Sc2BiSe (Pmmn) by PBEsol → elastic-constant Debye temperature TD 284.6 K
tetragonal Bi4Mg4Ca3BaH4 (I4mm) by r2SCAN → elastic-constant Debye temperature TD 240.6 K
FeCo2Ga (Fm-3m) by BEEF-vdW → elastic-constant Debye temperature TD 463.8 K
orthorhombic Au2MgCa2 (Immm) by r2SCAN → elastic-constant Debye temperature TD 202.9 K
BaAu2 (Cmmm) by BLYP → elastic-constant Debye temperature TD 140.9 K
orthorhombic ordered InP0.2As0.8 (Imm2) by MACE-MPA-0 (machine-learned potential) → elastic-constant Debye temperature TD 225.0 K
orthorhombic Sc2BiLaO6 (Pmn2_1) by MACE-MPA-0 (machine-learned potential) → elastic-constant Debye temperature TD 456.5 K
monoclinic HgNaSe (C2/m) by PBEsol → elastic-constant Debye temperature TD 92.81 K